Calculated properties

Task: estimate the r²SCAN result for AgMgN in Fddd, orthorhombic.
Answer: clamped-ion permittivity ε<sub>∞</sub> computed with the r2SCAN functional 9.14

Q: What does PBE give for LaZrBO5 in C2/c?
A: The net magnetic moment μ is 0.00 μB/atom.

Task: estimate the PBE0 result for MnPd2F6 in P-31m.
Answer: net magnetic moment μ 0.11 μB/atom

Q: What does r2SCAN+rVV10 give for USbP in P4/nmm, tetragonal?
A: The ΔE<sub>f</sub> is -0.79 eV per atom.